Computed values

zincblende scandium(III) nitride(110) surface, 10.3 Å film | PBEsol | surface energy 1.67 J/m²
MgZn$_{5}$O$_{6}$ (space group Cm), Fe$_\text{Zn}$ (site 3 of 5), 20% Fe | PBE0 (remark: doubtful) | computed widest gap near the Fermi level 1.226 eV
AgInSn (space group P3m1) | r²SCAN+D3(BJ) | density of states within about 0.2 eV of the Fermi level 0.360 states/eV per atom | mean Fermi velocity 10.68 10⁵ m/s
boron nitride (BN) (space group F-43m), O$_\text{N}$, 1 in 27 | MACE-MPA-0 (machine-learned potential) | substitution energy -0.54 eV
ordered Mg$_{0.75}$Zn$_{0.25}$O (space group Pm-3m) | HSE06 | computed widest gap near the Fermi level 4.184 eV | computed gap between filled and empty levels 4.184 eV
SnGeSiN$_{4}$, thin (100)-oriented layer, about 14 Å thick (on the ordered crystal's own axes), with Pb for the outermost Sn | r2SCAN | electron affinity 5.36 eV
ordered Sc$_{0.875}$In$_{0.125}$N (space group C2/m), Y$_\text{Sc}$ (site 4 of 4), 1 in 21 | PBE0 | computed widest gap near the Fermi level 2.061 eV | computed gap between filled and empty levels 2.061 eV
ZrTi5N6 (space group C2/m) | PBEsol | density of states within about 0.4 eV of the Fermi level 0.396 states/eV per atom | shear modulus (Hill average) 187.6 GPa | Young's modulus (Hill average) 462.4 GPa
TiNbSiGe(010) surface (space group Cm), 9.1 Å film | PBE | surface energy 1.67 J/m²
NiB (space group Cmcm), (001) surface, 7.4 Å film | PET-OMat-S (machine-learned potential) | surface energy 2.42 J/m²
Al$_{2}$Cu, thin (101)-oriented layer, about 10 Å thick | r2SCAN | work function 4.62 eV
CsCl-type iron rhodium, Au$_\text{Rh}$, 1 in 16 | PBEsol | density of states within about 0.4 eV of the Fermi level 1.117 states/eV per atom | spin polarisation near the Fermi level -65.17 % | net spin moment of the cell 65.37 μB | largest spin moment on one atom 3.116 μB
Ga$_{6}$N$_{5}$As (space group P3m1) | r²SCAN+D3(BJ) | density of states within about 0.4 eV of the Fermi level 0.098 states/eV per atom
AsP (space group R3m), (11-20) surface, 12.7 Å film | revTPSS (remark: doubtful: it includes the strain energy of another functional's geometry) | surface energy 0.54 J/m²
ordered CdGe$_{0.5}$Si$_{0.5}$O$_{3}$ (space group R3), Bi$_\text{Si}$, 1 in 4 | LDA | net spin moment of the cell 0.925 μB | largest spin moment on one atom 0.139 μB
SrAl$_{2}$B$_{2}$O$_{7}$ (space group R32), neutral V$_\text{B}$, 36-atom cell | PBEsol | net spin moment of the cell 3 μB
WVS4 (space group C2/m, monoclinic), two-dimensional crystal, 1-layer | PBE+D3(BJ) | cleavage energy 0.59 J/m²
TaMo, (010) film, about 14 Å thick ({110} on the underlying cubic axes) | PBEsol | density of states within about 0.2 eV of the Fermi level 0.764 states/eV per atom
beta-GaS (space group P63/mmc) | PBE | computed band gap 1.56 eV [expt.: band gap 2.53 eV]
GeSi$_{2}$ (space group I-4m2), neutral V$_\text{Si}$ (next to 4 Si), 30-atom cell, Si-rich | PET-OMat-S (machine-learned potential) | defect formation energy 3.54 eV
Ti$_{3}$Ni$_{3}$O$_{8}$ (space group R-3m) | CHGNet 0.3.0 (machine-learned potential) | elastic constant C44 13.87 GPa | highest zone-centre vibration of the computed cell 525.2 cm⁻¹ | Poisson's ratio (Hill average) 0.418 | longitudinal speed of sound in a polycrystal 5.993 km/s | transverse speed of sound in a polycrystal 2.254 km/s | elastic Debye temperature 341.8 K
ordered Si$_{2.5}$Ge$_{0.5}$N$_{4}$ (space group R-3m) | PBE (remark: doubtful) | energy of formation -0.74 eV per atom
Mg2AgCuAs2 (space group P-4m2, tetragonal), Ge atom occupying an As lattice site, 1 out of 8 | PET-OMat-S (machine-learned potential) | substitution energy 0.55 eV
NiCuAl (space group P3m1), (11-20) surface, 6.6 Å film | PBE (remark: doubtful: it includes the strain energy of another functional's geometry) | surface energy 1.46 J/m²